1. bcc elemental iron [Im-3m], Zn at a substitutional site (Zn(Fe)), site fraction 1/32: r²SCAN density of electronic states g(E) within roughly 0.4 eV on either side of the Fermi level 0.671 states/eV per atom, spin polarization ratio near the Fermi energy -36.26 %, cell spin magnetic moment 78.32 Bohr magnetons, largest local magnetic moment (spin contribution) 2.689 Bohr magnetons
2. niobium gallium carbide MAX phase [P63/mmc], neutral Nb vacancy defect (v(Nb)), periodic cell with 32 atoms: PW91 density of electronic states g(E) within roughly 0.4 eV on either side of the Fermi level 0.418 states/eV per atom
3. SnAlMg6 [P-6m2], In at the Mg position (In(Mg)) (site 2 of 2), site fraction 1/18: LDA density of electronic states g(E) within roughly 0.4 eV on either side of the Fermi level 0.429 states/eV per atom
4. GaInNSb [R3m], Cd at the Ga position (Cd(Ga)), site fraction 1/7: PBE density of electronic states g(E) within roughly 0.4 eV on either side of the Fermi level 0.253 states/eV per atom
5. Ti3HfCN3 [R3m], V substituting for Ti (site 1 of 3), under +4.5% of biaxial strain in the (0001) plane, 1 in 12: r²SCAN density of electronic states g(E) within roughly 0.4 eV on either side of the Fermi level 0.346 states/eV per atom, spin polarization ratio near the Fermi energy -2.74 %, cell spin magnetic moment 1.306 Bohr magnetons, largest local magnetic moment (spin contribution) 1.599 Bohr magnetons
6. CaMg9Fe2 [P6/mmm]: PBEsol density of electronic states g(E) within roughly 0.4 eV on either side of the Fermi level 0.732 states/eV per atom, spin polarization ratio near the Fermi energy -30.21 %, largest local magnetic moment (spin contribution) 2.410 Bohr magnetons
7. Hf2ZrSe3Te3, sheet: PBE density of electronic states g(E) within roughly 0.4 eV on either side of the Fermi level 0.210 states/eV per atom
8. Ti3WC4 [R-3m]: LDA density of electronic states g(E) within roughly 0.4 eV on either side of the Fermi level 0.288 states/eV per atom